Calculated properties

AlSiZn2 (Fm-3m, No. 225) (at 12 GPa) was studied in DFT-PBE, where its lattice parameter along the a axis equals 6.105 Å, its density ρ equals 5.423 g/cm^3, its ⟨dNN⟩ equals 2.644 Å and its mean distance between the aluminum site and the 8 closest atoms equals 2.644 Å.